Simulation summary

1. Ca2LaN2 (space group R-3m, No. 166), neutral antisite lanthanum on the calcium sublattice, 35-atom host supercell: r2SCAN+D3(BJ) mean outward displacement of first-shell atoms from the defect site -0.123 Å, largest displacement of a host atom 0.125 Å
2. TiCu6Al6 (space group C2/m, No. 12), neutral antisite titanium on the copper sublattice (site 2 of 2), 26-atom host supercell: r2SCAN mean outward displacement of first-shell atoms from the defect site 0.064 Å, largest displacement of a host atom 0.105 Å
3. TaCu2Al (space group P4/mmm), neutral Al-on-Cu antisite, 32-atom cell: r2SCAN mean outward displacement of first-shell atoms from the defect site 0.019 Å, largest displacement of a host atom 0.088 Å
4. WMo2Al (space group P42/mmc, No. 131), neutral molybdenum vacancy, 32-atom host supercell: r2SCAN mean outward displacement of first-shell atoms from the defect site -0.006 Å, largest displacement of a host atom 0.105 Å
5. PtGaSi (space group P4/nmm, No. 129), neutral silicon vacancy, 24-atom host supercell: r2SCAN mean outward displacement of first-shell atoms from the defect site 0.077 Å, largest displacement of a host atom 0.112 Å
6. Ti2TaSn (space group P4/mmm, No. 123), neutral antisite tantalum on the titanium sublattice, 32-atom host supercell: r2SCAN mean outward displacement of first-shell atoms from the defect site 0.002 Å, largest displacement of a host atom 0.031 Å
7. BaAg2IrF8 (space group P2/m), neutral F vacancy (2-fold site), 36-atom cell: r2SCAN mean outward displacement of first-shell atoms from the defect site -0.072 Å, largest displacement of a host atom 1.393 Å
8. Mn2FePdNi8 (space group Amm2), neutral Fe-on-Ni antisite (site 5 of 5), 24-atom cell: r2SCAN mean outward displacement of first-shell atoms from the defect site 0.014 Å, largest displacement of a host atom 0.087 Å